DFT results

Calculations on the Y-vacancy pair (Y_Al–v_O) in α-aluminium oxide (charge 0, atom: Y with 9 O at 2.08 to 3.04 Å, part of the defect) with PBEsol ΔSCF on r2SCAN geometries (remark: such values missed their lab check, which had only other elements) yield a core-level Y 3d binding-energy shift (relative to Y on Al's site at charge 0) of -0.17 eV.
Calculations on Li on Al's site next to Y on Al's site in wurtzite AlN (space group P63mc) (charge -2, atom: Y with 5 N at 2.08 to 2.74 Å, part of the defect) with r2SCAN ΔSCF (remark: such values missed their lab check, which had only other elements) yield a core-level Y 3d binding-energy shift (relative to Y on Al's site at charge 0) of -1.29 eV, an initial-state part of the Y 3d shift (relative to Y on Al's site at charge 0) of -1.27 eV and a final-state (screening) part of the Y 3d shift (relative to Y on Al's site at charge 0) of -0.02 eV.